DFT results

With r2SCAN, we obtain for B on C's site next to a vacancy of Si in 4H-SiC (P63mc) (4H polytype, charge -3, on the Si site with 4 C at 1.88 to 1.89 Å and the C site with 4 Si at 1.88 to 1.90 Å, atom: C with 3 Si at 1.78 to 1.80 Å, 2.0 Å from the defect) a ground-state q_Bader(C) of -2.60 e and a defect-induced change in the Bader charge on carbon of 0.13 e.